Calculations on rhombohedral TiHfCN (R3m, no. 160) with MS-PBEl yield a calculated bandgap of 0.00 eV.

With r2SCAN+rVV10, we obtain for SnGeSSe (Pm) (+2.25% shear strain between [100] and [001]) a hole effective mass (harmonic mean over directions) of 0.762 m0, a strain energy of 0.863 meV/atom and a shear stress σs of 0.494 GPa.

With r²SCAN, we obtain for trigonal CsCaSbCl6 (P312, no. 149) (+1% biaxial strain in the (0001) plane, other dimensions held) a threshold energy for strong absorption (10 per micrometer) of 3.919 eV, a spectral reflectance at 589 nm of 9.014 %, an index of refraction at 589 nm of 1.858, an extinction coefficient at 589 nm of 0.000, an index of refraction at 193 nm of 1.498 and an extinction coefficient at 193 nm of 1.998.

With SCAN+rVV10, we obtain for tetragonal PbHg3Te4 (I-42m, no. 121) a formation enthalpy of -0.10 eV/atom.

With HISS, we obtain for tetragonal Ag2F3 (P4/mmm, no. 123) (remark: doubtful: the run may have ended in a false, metastable or unconverged electronic or spin state) a calculated bandgap of 0.00 eV.

With AM05, we obtain for Cs2FeF6 (P-3m1) (spins ferromagnetic) a calculated bandgap of 0.00 eV.

With r²SCAN, we obtain for YZnSn (P63/mmc) a cell volume per atom of 22.5 Å3/atom.

Calculations on orthorhombic Fe2Co3MnNi2 (Cmmm, no. 65) with HISS (remark: not the ground state) yield a calculated bandgap of 0.00 eV.

Calculations on trigonal Ru2NiCu5 (P3m1, no. 156) with PET-OMat-S (machine-learned potential) yield a lowest optical phonon frequency at Γ (imaginary shown as negative) of 41.21 cm-1.

With PET-OMat-S (machine-learned potential), we obtain for trigonal CoWS2Se2 (P-3m1, no. 164) (remark: doubtful: it includes the strain energy of another functional's geometry) a formation enthalpy of -0.30 eV/atom.

Calculations on GaAl5B2N8 (P3m1) with PET-OMat-S (machine-learned potential) yield a cell volume per atom of 9.7 Å3/atom.

With HSE, we obtain for SrAuZnAs2 (I-4m2) (remark: doubtful: it includes the strain energy of another functional's geometry) a formation enthalpy of -0.56 eV/atom.